r2SCANh predicts that Cu₂GeTeS₂ (Cc, no. 9) has a net magnetization of 0.00 μ_B/atom.